| crystal | case | functional | remark | electron affinity (from the bulk band edge, mean of both faces) [eV] |
|---|---|---|---|---|
| free-standing TiO2 in the rutile structure (P42/mnm, (100) slab, thickness = 6 cation layers) | 2×2 cell, with 3 × (O replaced by 2 F) on each face per 54 Å² cell | r2SCAN+rVV10 | not checked against measurements; the k-mesh can miss a band edge | 6.25 |